Calculated properties

| Compound | Space group | Case | Method | Remark | Result |
|---|---|---|---|---|---|
| TiC | Fm-3m | Rh_i migration | PBEsol on r²SCAN geometries | not checked against measurements | migration barrier in all three dimensions 1.82 eV; solution energy at the highest saddle point, relative to bulk Rh 8.60 eV; ΔE (true interstitial − most stable form, on a host atom's site) 1.83 eV; Em for the direct interstitial mechanism, solute never residing on a host site 0.41 eV |
| the reaction Ru(EtCp)(dmpd)* → Ru(CH3C(CH2)CHC(CH2)CH2)(EtCp)* + H* on Ru(10-15) precovered with 1.2 dmpd per nm² | - | 1.69 nm² cell, dmpd: 2,4-dimethylpentadienyl | harmonic transition-state theory on rev-vdW-DF2 | this method missed its lab check on clean surfaces' barriers; may be too fast, as any rise to the separated fragments isn't counted | log₁₀ of the forward rate constant kf (s⁻¹) at 200 °C 7.2; log₁₀ of the forward rate constant kf (s⁻¹) at 300 °C 8.1; log₁₀ of the forward rate constant kf (s⁻¹) at 400 °C 8.8 |
| initially bare bixbyite In2O3(111) surface at an adsorbed HCl coverage of 6.8 nm⁻² | - | reaction HCl(g) → HCl(surface, split or whole), 1.78 nm² cell | RPBE//r²SCAN+rVV10 | not checked against measurements; a rebuilt layer, which a real surface needn't reach | mean ΔE_rxn from zero up to this coverage -1.04 eV; incremental reaction energy, averaged from 5.1 per nm² up to this coverage -1.28 eV |
| vacant Ge site near the interface between a SiO2 layer and the underlying Si0.5Ge0.5(001) held at the in-plane lattice constant of Si | - | 4.9 Å into the Si0.5Ge0.5 from interface 2, at a site bonded to 2 Ge + 2 Si | hybrid DFT (HSE06) | one site in one model | M_tot (spin) for charge state 0 0.00 μ_B; shortest distance between neighboring atoms across the vacancy, Si-Ge, charge state 0 2.86 angstrom |
| ordered Hf0.5Zr0.5O2 | Pc | H_i-W_Hf complex, polar orthorhombic phase, Hf and Zr in alternate (001) planes, charge 0, spin 1/2, about C1 symmetry, nucleus: H with 1 W at 1.65 Å and 1 Zr at 2.39 Å, part of the defect, 1.65 Å from the atom with the most spin | hybrid DFT (HSE06) | - | ¹H Fermi contact coupling -58.2 MHz; axial component b of the ¹H hyperfine tensor (with A∥ = a + 2b) 10.0 MHz; Voronoi atomic spin population ρ -0.012 electrons; PAW-sphere s spin population of the atom -0.015 electrons |
| Ni in place of one Sc atom 2.6 Å below the Sc-terminated ScSi(010) surface | - | axes c < a < b, Ni relaxes off the site | RPBE on rescaled rev-vdW-DF2 geometries | the same calculation in rev-vdW-DF2 missed its lab check on pure metals | ΔE_subst with ferromagnetic Ni(s) as source and Sc(s) as sink 2.08 eV; E_segr from a like site at 4.8 Å depth to this site (negative if exothermic) -0.05 eV |
| amorphous Ta2O5 surface with a coverage of 4.7 OH/nm² | - | etch step *Ta + *OH + HBr(g) → *Ta-Br + H2O(g) (HBr turning OH into H2O), at a site with one Ta that starts bonded to O at 1.86, O at 1.90, O at 1.93, O at 1.97, O at 2.16 and O at 2.17 Å, 1.27 nm² cell | r²SCAN+rVV10 | not checked against measurements; a barrierless path may exist; a better way to the gas may need less; a higher saddle may lie on the way; one patch of a glass that a learned potential made; the saddle covers only a later part of the step; the surface is metastable, as it has a lower form | overall activation barrier including desorption (largest uphill energy difference from any state to a later one) 0.54 eV |
| Br-adsorbed Rh(111) (θ = 5.4 Br/nm², initially adsorbate-free surface) | - | 0.75 nm² cell | RPBE//r²SCAN+rVV10 | r2SCAN+rVV10 missed its lab check on level shifts; r2SCAN+rVV10's magnetism here may be an artefact | work function 4.55 eV; Δφ vs. the unmodified surface -0.44 eV |